First-principles data

## diamond cubic Si in Fd-3m, Au on Si's site next to interstitial Fe, charge -1, spin 2, about Cs symmetry
DD-PBE0 on HSE06 geometries results
remark: the ground state is unsure
total gold spin population: 0.15 electrons
total iron spin population: 2.64 electrons
total silicon spin population: 1.22 electrons